DFT results

According to HSE06, C at the O site in amorphous HfO2 and amorphous SiO2 between TiN(001) electrodes with 1.7 additional O per nm² (in the electrode's outer plane at interface 2 (with the amorphous SiO2), at a site bonded to 1 Si + 1 Ti, 8.6×10¹³ per cm²) (remark: one site in one model; the defect moves or rebonds away from this site; includes a wider rearrangement of the stack; only its sign was checked against measurements) has a shift of the electron barrier (positive if the effective work function rises) of 0.04 eV.